First-principles data

Crystal, Symmetry, Case, Functional, Result, measured
Pd3ZnO6, Cmmm, -1.5% uniaxial strain along [010], DFT-HSE06, "calculated E_g^dir 1.212 eV; median energy of optical excitations 4.715 eV; elastic strain energy 2.254 meV per atom; σ (uniaxial, tension positive) -4.269 GPa", -
C9H6CrO3, #11, under 2 GPa, TASK, conduction-band effective mass 2.87 mₑ, -
CO2, Cmce, at 0.5 GPa, DFT (LDA), incompressibility 20 GPa, "CO2 (Pa-3) at ambient pressure: bulk modulus 6.35 GPa (150 K, adiabatic)"
KSrCO3F, P-6m2, -3% biaxial strain in the (0001) plane, WC, elastic strain energy 11.81 meV per atom; mean biaxial stress (tension positive) -4.285 GPa, -
Y3CuO, #127, -, DFT-r2SCAN, average DOS within approximately ±0.2 eV of the Fermi level 0.724 states/eV per atom, -
MgCdTe2, P-3m1, -, r²SCAN-L, average DOS within approximately ±0.4 eV of the Fermi level 0.149 states/eV per atom, -
Mo4ReS9Te, Cm, -, rVV10, E_f -0.76 eV/atom, -
PbVS3, #36, antiferromagnetic order between adjacent (100) planes, DFT-PBEsol, largest local magnetic moment (spin contribution) 0.845 μ_B; relative energy vs. FM start 1.85 meV per V atom, -